DFT results

At the DFT-PBEsol level, randomly placed Ir atoms on W sites in W (Im-3m) (3.0 per 100 lattice sites) shows a closest Ir···Ir contact of 2.91 angstrom, a minimum Ir–W nearest-neighbor distance of 2.64 angstrom and a closest W···W contact of 2.65 angstrom.